{"compound": "lone Pt atom adsorbed on Rh(111) with both in-plane lattice constants expanded by 1.5%", "method": "PBEsol", "remark": "the same calculation in r2SCAN+rVV10 missed its lab check on metal adatoms", "E_ads (vs. isolated atom, negative = bound) [eV]": -5.244}